Compound & Space group & Method & net magnetization [μ_B/atom] \\
\hline
Co$_{2}$MnScSi$_{2}$ & P2$_{1}$/m, No. 11 & r2SCAN & 0.00 \\
CaTiPd2Bi2 & I-42d & r2SCAN & 0.00 \\